According to r²SCAN on PBEsol geometries, aluminum atoms randomly occupying scandium lattice sites in Al3 Sc1 in Pm-3m (defect-to-lattice-site ratio 12.0:100, corresponding to 48% of the scandium positions) has a rough share of the projected density of states at the Fermi level (on Sc) of 49 % and a rough share of the projected density of states at the Fermi level (on Al) of 51 %.
According to r²SCAN on PBEsol geometries, aluminum atoms randomly occupying rhodium lattice sites in Al1 Rh1 in Pm-3m (defect-to-lattice-site ratio 2.8:100, corresponding to 6% of the rhodium positions) has a rough share of the projected density of states at the Fermi level (on Rh) of 95 % and a rough share of the projected density of states at the Fermi level (on Al) of 5 %.
According to r²SCAN on PBEsol geometries, randomly placed V atoms on Si sites in VSi2 in P6222 (12.2 per 100 lattice sites, or 18% of the Si sites) has a rough share of the projected density of states at the Fermi level (on V) of 94 % and a rough share of the projected density of states at the Fermi level (on Si) of 6 %.
According to r²SCAN on PBEsol geometries, randomly placed interstitial N atoms in IrAl in Pm-3m (6.1 per 100 lattice sites, begun on the site that a DFT search chose) (remark: the interstitials may not be on their most stable site; many interstitials left their starting site; a cell changed shape, which a film might not allow; not fully relaxed) has a rough share of the projected density of states at the Fermi level (on Ir) of 95 %, a rough share of the projected density of states at the Fermi level (on Al) of 2 % and a rough share of the projected density of states at the Fermi level (on N) of 3 %.